- chalcopyrite CuAlSe₂ in I4̄2d, Ru at the Al position, 1 in 10: r²SCAN substitution energy E_sub 3.4 eV
- NiIn2Te4 in I-4, Cu substituting for Ni, 1 in 5: r²SCAN+rVV10 (remark: doubtful: it includes the strain energy of another functional's geometry) substitution energy E_sub -0.4 eV
- Sr₃Ti₂RuO₉ in P3̄m1, Rb at the Sr position (site 2 of 2), 1 in 6: SCAN+rVV10 (remark: doubtful: it includes the strain energy of another functional's geometry) substitution energy E_sub 3.7 eV
- CaSc₂Pt₃ in P4/mmm, Ni at the Pt position (14-fold site), 1 in 12: WC (remark: doubtful: it includes the strain energy of another functional's geometry) substitution energy E_sub 1.6 eV
- rhombohedral LaAlO₃ in R3̄c, Ca at the La position, 1 in 8: GGA-PBEsol substitution energy E_sub 3.5 eV
- ScRhCu₂ in P4/mmm, Ru at the Rh position, 1 in 8: PET-OMat-S (machine-learned potential) substitution energy E_sub 0.9 eV
- ScBi₂AlO₆ in P2₁/c, Cd at the Bi position, 1 in 8: GGA-PBEsol substitution energy E_sub 1.3 eV
- Mo₂VSe₂Te₄ in P3m1, As at the Se position (site 1 of 2), 1 in 8: r²SCAN (remark: doubtful: it includes the strain energy of another functional's geometry) substitution energy E_sub 1.0 eV
- SrPt₂GaAl in I4̄m2, Cu at the Pt position, 1 in 10: r²SCAN substitution energy E_sub 1.8 eV
- Al5Sb3Te3 in Pm, P substituting for Te (2-fold site), 1 in 9: MACE-MPA-0 (machine-learned potential) substitution energy E_sub 1.1 eV
- YTiNO₂ in I2₁2₁2₁, As at the N position, 1 in 8: HSE06 (remark: doubtful: it includes the strain energy of another functional's geometry) substitution energy E_sub 4.6 eV
- Ga5AlN4P2 in R3, B substituting for Ga (next to 4 N), 1 in 10: PET-OMat-S (machine-learned potential) substitution energy E_sub 2.6 eV